{"compound": "Au9AgIn2", "space_group": "I4/mmm", "system": "I4/mmm order with 56% unlike pairs", "method": "SevenNet-0 (machine-learned potential)", "energy of formation [eV per atom]": -0.11}
{"compound": "AlB2-type chromium diboride", "method": "RPA@PBEsol", "remark": "doubtful: it includes the strain energy of another functional's geometry", "energy of formation [eV per atom]": -0.31, "experimental value": "formation enthalpy = -30 kcal/mol (hexagonal)"}
{"compound": "Al2CoIr2MoTi2", "space_group": "P-4m2, #115", "method": "PBEsol", "energy of formation [eV per atom]": -0.68}
{"compound": "Ti6P2O", "space_group": "C2/m, #12", "method": "LDA", "remark": "doubtful: it includes the strain energy of another functional's geometry", "energy of formation [eV per atom]": -1.53}
{"compound": "Fe5Si", "space_group": "C2/m", "system": "spins ferromagnetic", "method": "r²SCAN", "energy of formation [eV per atom]": -0.12}
{"compound": "Y3P2", "space_group": "R-3m", "method": "HSE06", "energy of formation [eV per atom]": -1.46}
{"compound": "Pt7Pb", "space_group": "Fm-3m", "method": "PET-OMAD-S (machine-learned potential)", "energy of formation [eV per atom]": -0.03}
{"compound": "Pd2Fe5Mn", "space_group": "I4/mmm, #139", "method": "LAK", "remark": "doubtful: it includes the strain energy of another functional's geometry", "energy of formation [eV per atom]": 0.08}
{"compound": "NbBiBa2O6", "space_group": "P-1, #2", "method": "SevenNet-0 (machine-learned potential)", "energy of formation [eV per atom]": -2.47}
{"compound": "HgPb2STeSe", "space_group": "Cm, #8", "method": "HSE06", "remark": "doubtful: it includes the strain energy of another functional's geometry", "energy of formation [eV per atom]": -0.34}
{"compound": "Sn4PbSe5", "space_group": "I4/m", "method": "PET-OMat-S (machine-learned potential)", "energy of formation [eV per atom]": -0.46}
{"compound": "Cs3H2F", "space_group": "Cmcm, #63", "method": "WC", "energy of formation [eV per atom]": -1.22}
{"compound": "ordered MgPbS0.5Se1.5", "space_group": "P3m1, #156", "method": "LDA", "energy of formation [eV per atom]": -0.77}
{"compound": "PtIrSr2", "space_group": "R3m, #160", "method": "LDA", "remark": "doubtful: it includes the strain energy of another functional's geometry", "energy of formation [eV per atom]": -0.36}
{"compound": "sodium hydroselenide (NaHSe)", "space_group": "P21/m, #11", "method": "PBEsol", "energy of formation [eV per atom]": -0.58, "experimental value": "NaHSe (II, R-3m): formation enthalpy = -27.8 kcal/mol"}
{"compound": "ordered Ta0.5Nb0.5As0.25P1.75", "space_group": "P1, #1", "method": "PET-OMat-S (machine-learned potential)", "energy of formation [eV per atom]": -0.60}